DFT results

ordered InSe0.5S0.5 in #160 | the study of doping limits (r2SCAN+rVV10, against HSE06's band edges) | E_F − E_V at the p-type doping limit -0.12 eV | n-type doping limit (E_CBM − E_F) -0.66 eV
Cu3PSe2S2 in #42 | the study of doping limits (r2SCAN, against HSE06's band edges) | E_F − E_V at the p-type doping limit -0.99 eV | n-type doping limit (E_CBM − E_F) 0.67 eV
NaMgSiTeSe2 in #12 | the study of doping limits (r2SCAN, against HSE06's band edges) | E_F − E_V at the p-type doping limit 0.65 eV | n-type doping limit (E_CBM − E_F) 1.52 eV | min(n-type doping limit below CBM, p-type doping limit above VBM) 0.65 eV
Mg4SbTe2Br in I-42m | the study of doping limits (r2SCAN+rVV10, against HSE06's band edges) | E_F − E_V at the p-type doping limit 1.11 eV | n-type doping limit (E_CBM − E_F) 0.84 eV | min(n-type doping limit below CBM, p-type doping limit above VBM) 0.84 eV
GeO2 in I41/amd | the study of doping limits (r2SCAN, against HSE06's band edges) | E_F − E_V at the p-type doping limit 1.44 eV | n-type doping limit (E_CBM − E_F) -0.81 eV
orthorhombic silicon diselenide | the study of doping limits (r2SCAN+rVV10, against HSE06's band edges) | E_F − E_V at the p-type doping limit -1.01 eV
CaSb3S3Br5 in Pm | the study of doping limits (r2SCAN+rVV10, against HSE06's band edges) | E_F − E_V at the p-type doping limit 1.52 eV | n-type doping limit (E_CBM − E_F) 0.73 eV | min(n-type doping limit below CBM, p-type doping limit above VBM) 0.73 eV
Zn3BeO4 in #31 | the study of doping limits (r2SCAN+rVV10, against HSE06's band edges) | E_F − E_V at the p-type doping limit 0.10 eV | n-type doping limit (E_CBM − E_F) -0.92 eV
CsBiO2 in #15 | the study of doping limits (r2SCAN+rVV10, against HSE06's band edges) | E_F − E_V at the p-type doping limit 0.32 eV | n-type doping limit (E_CBM − E_F) 0.34 eV
zirconium disulfide in #58 | the study of doping limits (r2SCAN, against HSE06's band edges) | E_F − E_V at the p-type doping limit 0.84 eV | n-type doping limit (E_CBM − E_F) -0.23 eV
AgTh2V3O12 in #141 | the study of doping limits (r2SCAN, against HSE06's band edges) | E_F − E_V at the p-type doping limit 1.66 eV
CuInMo2O8 in #12 | the study of doping limits (r2SCAN, against HSE06's band edges) | E_F − E_V at the p-type doping limit 0.05 eV | n-type doping limit (E_CBM − E_F) 1.63 eV
CsAcTa2O7 in P4/mmm | the study of doping limits (r2SCAN, against HSE06's band edges) | E_F − E_V at the p-type doping limit 1.45 eV
ordered GaSb0.25As0.5P0.25 in #31 | the study of doping limits (r2SCAN+rVV10, against HSE06's band edges) | E_F − E_V at the p-type doping limit -0.92 eV | n-type doping limit (E_CBM − E_F) -0.10 eV
La3Si6N11 in #100 | the study of doping limits (r2SCAN, against HSE06's band edges) | E_F − E_V at the p-type doping limit 1.01 eV | n-type doping limit (E_CBM − E_F) 0.63 eV
MgRh2S4 in #227 | the study of doping limits (r2SCAN+rVV10, against HSE06's band edges) | E_F − E_V at the p-type doping limit 0.18 eV | n-type doping limit (E_CBM − E_F) 0.28 eV